First-principles data

Q: What does r²SCAN give for MgNi on Al2O3 (remark: a learned potential made the glass)?
A: The work function of the parted electrode is 3.30 eV and the unrelaxed work of separation is 1.61 J/m².

Q: What does r²SCAN give for Co3Ir on amorphous ZrO2 (remark: a learned potential made the glass)?
A: The work function of the parted electrode is 4.45 eV and the unrelaxed work of separation is 2.15 J/m².

Q: What does r²SCAN give for HfTi on ZrO2 (remark: a learned potential made the glass)?
A: The work function of the parted electrode is 3.58 eV and the unrelaxed work of separation is 4.62 J/m².

Task: estimate the r²SCAN result for GaTa on ZrO2 (remark: a learned potential made the glass).
Answer: work function of the parted electrode 4.28 eV and unrelaxed work of separation 1.32 J/m²

Task: estimate the r²SCAN result for AgMo on amorphous ZrO2 (remark: a learned potential made the glass).
Answer: work function of the parted electrode 4.04 eV and unrelaxed work of separation 0.931 J/m²

Q: What does r²SCAN give for Ta3Zn on Al2O3 (remark: a learned potential made the glass)?
A: The work function of the parted electrode is 4.01 eV and the unrelaxed work of separation is 1.92 J/m².

Q: What does r²SCAN give for Hf3V on HfO2 (remark: a learned potential made the glass)?
A: The work function of the parted electrode is 3.57 eV and the unrelaxed work of separation is 4.09 J/m².

Q: What does r²SCAN give for Zr3Sc on ZrO2 (remark: a learned potential made the glass)?
A: The work function of the parted electrode is 3.32 eV and the unrelaxed work of separation is 4.30 J/m².

Task: estimate the r²SCAN result for PbTa on amorphous Al2O3 (remark: a learned potential made the glass).
Answer: work function of the parted electrode 4.16 eV and unrelaxed work of separation 0.232 J/m²

Task: estimate the r²SCAN result for PtRe on amorphous HfSiO4 (remark: a learned potential made the glass).
Answer: work function of the parted electrode 4.92 eV and unrelaxed work of separation 0.851 J/m²

Q: What does r²SCAN give for Sn3Nb on Al2O3 (remark: a learned potential made the glass)?
A: The work function of the parted electrode is 4.27 eV and the unrelaxed work of separation is 0.418 J/m².

Task: estimate the r²SCAN result for Al3Zr on amorphous HfO2 (remark: a learned potential made the glass).
Answer: work function of the parted electrode 4.11 eV and unrelaxed work of separation 1.89 J/m²